Computed values

Calculations on a neutral Si atom on Ga's site in clean GaAs(001)-c(4×4)β, strained by +3.0% in its plane (1.35 nm² slab cell) with RPBE//r2SCAN+rVV10 (remark: r2SCAN+rVV10 missed its lab check) yield a segregation energy from the ninth atomic layer to the third atomic layer (negative if favourable) of -0.57 eV, a segregation energy from the ninth atomic layer to the fifth atomic layer (negative if favourable) of -0.14 eV and a segregation energy from the ninth atomic layer to the seventh atomic layer (negative if favourable) of 0.00 eV. With rev-vdW-DF2//r2SCAN+rVV10, we obtain for a neutral Al atom on Ga's site in clean GaAs(001)-c(4×4)β, strained by −3.0% in its plane (1.20 nm² slab cell) (remark: r2SCAN+rVV10 missed its lab check) a segregation energy from the ninth atomic layer to the third atomic layer (negative if favourable) of 0.05 eV, a segregation energy from the ninth atomic layer to the fifth atomic layer (negative if favourable) of 0.00 eV and a segregation energy from the ninth atomic layer to the seventh atomic layer (negative if favourable) of 0.00 eV.